{"formula": "Y2Ir4CuP3", "sg": "P-4m2", "case": "neutral Y vacancy, 40-atom cell", "xc": "DFT-r2SCAN", "density of states within about 0.4 eV of the Fermi energy [states/eV per atom]": 0.303}
{"formula": "Sb3Se4", "sg": "R-3m, no. 166", "case": "S atom occupying a Se lattice site (S_Se) (3-fold site), 1 in 16", "xc": "rVV10", "density of states within about 0.4 eV of the Fermi energy [states/eV per atom]": 0.439}
{"formula": "1T-PtTe2", "xc": "DFT-HSE06", "density of states within about 0.4 eV of the Fermi energy [states/eV per atom]": 0.303}
{"formula": "HfCu8In3", "sg": "P1, no. 1", "xc": "r2SCAN+SOC", "density of states within about 0.4 eV of the Fermi energy [states/eV per atom]": 0.261}
{"formula": "Ta6VFe", "sg": "I4/mmm", "case": "neutral Ta-on-Fe antisite, 32-atom cell", "xc": "DFT-PBEsol", "density of states within about 0.4 eV of the Fermi energy [states/eV per atom]": 1.099}
{"formula": "La3Au8In3", "sg": "C2/m", "xc": "DFT-HSE06", "density of states within about 0.4 eV of the Fermi energy [states/eV per atom]": 0.434}
{"formula": "auricupride (AuCu3)", "case": "Mg atom occupying a Cu lattice site (Mg_Cu), 1 in 24", "xc": "DFT-HSE06", "remark": "doubtful", "density of states within about 0.4 eV of the Fermi energy [states/eV per atom]": 0.242}
{"formula": "Ba7BiSb2O2", "sg": "I4/mmm, no. 139", "xc": "r2SCAN+SOC", "density of states within about 0.4 eV of the Fermi energy [states/eV per atom]": 0.494}